Task: estimate the DFT-PBEsol result for As substituting for Nb (12-fold site) in Nb5Se4 (I4/m) (1 in 15) (remark: doubtful: it relaxed to a cell whose proportions differ from the given one's by over 8%).
Answer: density of states within about 0.4 eV of the Fermi energy 0.607 states/eV per atom

Task: estimate the DFT-HSE06 result for a neutral Mg-on-Sr antisite (site 1 of 2) in Sr3Mg3Ga8 (C2/m) (28-atom cell).
Answer: density of states within about 0.4 eV of the Fermi energy 0.267 states/eV per atom

Task: estimate the DFT-HSE06 result for a neutral vacant manganese site (site 1 of 2) in ruthenium manganese sulfide RuMn3S6 (R-3) (30-atom simulation cell) (remark: not the ground state).
Answer: density of states within about 0.4 eV of the Fermi energy 0.254 states/eV per atom, spin polarization around the Fermi energy 88.28 %, total spin moment ms of the cell 26 μ_B and maximum spin magnetic moment on a single atom 3.761 μ_B

Q: What does OFR2 give for Hf2CSe (R3m)?
A: The density of states within about 0.4 eV of the Fermi energy is 0.175 states/eV per atom.

Q: What does DFT-HSE06 give for a cadmium substitutional on bismuth in Rh3GeBi2 (Cm) (1-in-12 replacement)?
A: The density of states within about 0.4 eV of the Fermi energy is 0.392 states/eV per atom.

Q: What does DFT-r2SCAN give for a neutral vacant palladium site (site 5 of 5) in ZrPd14In intermetallic (P4/mmm) (32-atom simulation cell)?
A: The density of states within about 0.4 eV of the Fermi energy is 0.935 states/eV per atom.

Task: estimate the MS-B86bl result for a tin substitutional on germanium in PdBaSiGe2 (I4mm) (1-in-10 replacement).
Answer: density of states within about 0.4 eV of the Fermi energy 0.347 states/eV per atom

Task: estimate the DFT (LDA) result for CaLaPt4 intermetallic (F-43m).
Answer: density of states within about 0.4 eV of the Fermi energy 0.595 states/eV per atom

Task: estimate the MVS result for VW3S5Se3 (P3m1).
Answer: density of states within about 0.4 eV of the Fermi energy 0.117 states/eV per atom, spin polarization around the Fermi energy -38.19 % and maximum spin magnetic moment on a single atom 0.948 μ_B

Q: What does DFT-PBEsol give for a platinum substitutional on palladium in Nb2Mn3Pd intermetallic (P63/mmc) (1-in-6 replacement)?
A: The density of states within about 0.4 eV of the Fermi energy is 0.990 states/eV per atom.

Q: What does rev-vdW-DF2 give for a neutral copper antisite on the aluminum site in Cu4Al3 intermetallic (R-3) (28-atom simulation cell)?
A: The density of states within about 0.4 eV of the Fermi energy is 0.190 states/eV per atom.

Q: What does DFT-HSE06 give for a neutral vacant titanium site (site 2 of 2) in MoTiSeTe3 (P3m1) (36-atom simulation cell)?
A: The density of states within about 0.4 eV of the Fermi energy is 0.214 states/eV per atom.

Q: What does HSE06+D3(BJ) give for a neutral titanium antisite on the tellurium site (site 4 of 5) in ordered Hf0.2Ti0.8Te2 (P-3m1) (45-atom simulation cell)?
A: The density of states within about 0.4 eV of the Fermi energy is 0.436 states/eV per atom.

Task: estimate the DFT-HSE06 result for a neutral Zr-on-V antisite in VZrCN (R-3m) (32-atom cell).
Answer: density of states within about 0.4 eV of the Fermi energy 0.287 states/eV per atom

Q: What does DFT-PBEsol give for a titanium substitutional on hafnium in Hf2FeIr intermetallic (Fm-3m) (1-in-16 replacement)?
A: The density of states within about 0.4 eV of the Fermi energy is 0.582 states/eV per atom, the spin polarization around the Fermi energy is 38.00 %, the total spin moment ms of the cell is 7.329 μ_B and the maximum spin magnetic moment on a single atom is 1.288 μ_B.

Q: What does DFT-PBEsol give for an indium substitutional on gallium in Ba3Ga2Al3 intermetallic (P63/mmc) (1-in-8 replacement)?
A: The density of states within about 0.4 eV of the Fermi energy is 0.471 states/eV per atom.

Task: estimate the SCAN+rVV10 result for Ga substituting for Al (next to 2 Co and 6 Ru) in Ru2CoAl3 (Fmmm) (1 in 12).
Answer: density of states within about 0.4 eV of the Fermi energy 0.552 states/eV per atom

Q: What does DFT-r2SCAN give for a silicon substitutional on indium in NaCl-type InAs (1-in-16 replacement) (remark: doubtful)?
A: The density of states within about 0.4 eV of the Fermi energy is 0.498 states/eV per atom.

Task: estimate the DFT-PBEsol result for Ba substituting for Sr in Sr2Ag4GaSn3 (C222) (1 in 6).
Answer: density of states within about 0.4 eV of the Fermi energy 0.454 states/eV per atom

Q: What does optB88-vdW give for a neutral yttrium antisite on the platinum site (5-fold site) in yttrium platinum copper germanide Y2Pt3CuGe4 (P-4m2) (30-atom simulation cell)?
A: The density of states within about 0.4 eV of the Fermi energy is 0.404 states/eV per atom.

Task: estimate the BEEF-vdW result for a silver substitutional on zinc in Sc4ZrZn intermetallic (P4/mmm) (1-in-4 replacement).
Answer: density of states within about 0.4 eV of the Fermi energy 1.434 states/eV per atom

Q: What does DFT-PBEsol give for the scandium silver tin silicide Sc10Ag8SnSi (I4/mmm)?
A: The density of states within about 0.4 eV of the Fermi energy is 1.003 states/eV per atom, the ω_max(Γ) of the simulation cell is 246.7 cm-1 and the mixing energy relative to Sc5Ag4Si and Sc5Ag4Sn in the P4/mmm structure is 11.47 meV per atom.

Task: estimate the DFT-HSE06 result for Pd9Sn2Bi intermetallic (P4/mmm).
Answer: density of states within about 0.4 eV of the Fermi energy 0.268 states/eV per atom

Task: estimate the DFT-r2SCAN result for a neutral H interstitial in Ag6TeO8 (R-3) (30-atom cell).
Answer: density of states within about 0.4 eV of the Fermi energy 0.330 states/eV per atom

Q: What does DFT-r2SCAN give for a neutral copper antisite on the silicon site (next to 6 Cu, 2 Hf and 1 Ti) in hafnium titanium copper silicide Hf2TiCu4Si4 (C2/m) (33-atom simulation cell)?
A: The density of states within about 0.4 eV of the Fermi energy is 0.402 states/eV per atom.

Q: What does DFT-r2SCAN give for HfTiCN (Pmm2)?
A: The density of states within about 0.4 eV of the Fermi energy is 0.272 states/eV per atom.

Task: estimate the HSE03+SOC result for a neutral platinum antisite on the aluminum site in platinum aluminum oxide PtAlO4 (I41md) (24-atom simulation cell).
Answer: density of states within about 0.4 eV of the Fermi energy 0.309 states/eV per atom

Task: estimate the DFT-PBEsol result for a palladium substitutional on nickel (13-fold site) in nickel nitride Ni8N (Fm-3m) (1-in-32 replacement).
Answer: density of states within about 0.4 eV of the Fermi energy 1.505 states/eV per atom, spin polarization around the Fermi energy -33.69 %, total spin moment ms of the cell 9.504 μ_B and maximum spin magnetic moment on a single atom 0.644 μ_B

Q: What does DFT (LDA) give for ordered NbTe1.5Se1.5 (Pm)?
A: The density of states within about 0.4 eV of the Fermi energy is 0.476 states/eV per atom.

Q: What does MS-B86bl give for an aluminum substitutional on cobalt (site 2 of 4) in Co3Cu intermetallic (P-6m2) (16.7% Al-doped)?
A: The density of states within about 0.4 eV of the Fermi energy is 0.672 states/eV per atom and the maximum spin magnetic moment on a single atom is 1.866 μ_B.

Task: estimate the r²SCAN-L result for CoAuSn6 (R-3).
Answer: density of states within about 0.4 eV of the Fermi energy 0.531 states/eV per atom

Task: estimate the DFT-r2SCAN result for Zn3Al5 intermetallic (R-3m).
Answer: density of states within about 0.4 eV of the Fermi energy 0.348 states/eV per atom